Simulation summary

- InGaB4N6 (Cm): DFT-r2SCAN formation energy -0.67 eV per atom
- ordered Sn₀.₄₃₇₅Ge₀.₃₇₅Si₀.₁₈₇₅ (Pm): TM (remark: doubtful: it includes the strain energy of another functional's geometry) formation energy 0.09 eV per atom